Calculations on Tb-doped m-HfO2 (P21/c), 18.8 cat% Tb, with 4.69% compensating O vacancies (stress-free, one quasi-random Hf26Tb6O61 cell) with PBEsol (remark: not checked against measurements; 4f levels left out) yield a calculated E_gap (counting any defect levels) of 3.81 eV.